Calculated properties

Ca5P2Sb [Fmmm], point defect Bi(P), substitution level 1/8 by r2SCAN+SOC (remark: doubtful: it includes the strain energy of another functional's geometry) -> energy of substitution 1.51 eV
Mg2PdBi [P4/mmm], Li substituting for Mg, 1 in 16 by r²SCAN -> energy of substitution -0.06 eV
cubic perovskite BaMoO3 [Pm-3m], point defect Sn(Mo), substitution level 1/8 by PBEsol (remark: doubtful) -> energy of substitution 2.07 eV
Ag2O4SiZn [Pc], point defect Re(Zn), substitution level 1/4 by r2SCAN+D3(BJ)-ATM (remark: doubtful: it includes the strain energy of another functional's geometry) -> energy of substitution 3.68 eV
CZTS [I-4], point defect Pb(Zn), substitution level 1/4 by BEEF-vdW (remark: doubtful: it includes the strain energy of another functional's geometry) -> energy of substitution 1.54 eV
CuNb2Zn3 [P63/mmc], point defect Li(Zn), substitution level 1/18 by PET-OMat-S (machine-learned potential) -> energy of substitution 0.70 eV
CrB-type manganese monoboride, point defect Fe(Mn), substitution level 1/12 by HSE06 (remark: doubtful) -> energy of substitution -0.21 eV
BiYZr [I4/mmm], point defect Sn(Bi), substitution level 1/10 by PBEsol -> energy of substitution -0.09 eV